Calculated properties

We ran rev-vdW-DF2 on Mo(cyclo[C(CHCH3)CHCHCHCHCH])(PhEt) adsorbed on Mo(110) (PhEt: ethylbenzene) and found that its net Bader charge on the adsorbate is -2.44 e, its work function change on adsorption (one adsorbate per 1.75 nm²) is -1.13 eV and its highest harmonic wavenumber of the adsorbate is 3077 cm-1. When adsorbed CHCCHCC on Ru(0001) is calculated with rev-vdW-DF2, the net Bader charge on the adsorbate is -1.15 e, the work function change on adsorption (one adsorbate per 1.02 nm²) is -0.50 eV and the highest harmonic wavenumber of the adsorbate is 3041 cm-1. When CO2 on the (111) surface of iridium precovered with 9.7 oxygen atoms per nm² (1.03 nm² cell) is calculated with rev-vdW-DF2 (remark: the search may have missed a lower arrangement of the layer), the net Bader charge on the adsorbate is -0.01 e, the work function change on adsorption is -0.05 eV and the highest harmonic wavenumber of the adsorbate is 2334 cm-1. When the CCHCHCHCHCH ring adsorbed on Rh(111) is calculated with rev-vdW-DF2, the net Bader charge on the adsorbate is -0.24 e, the work function change on adsorption (one adsorbate per 1.01 nm²) is -0.92 eV and the highest harmonic wavenumber of the adsorbate is 3054 cm-1.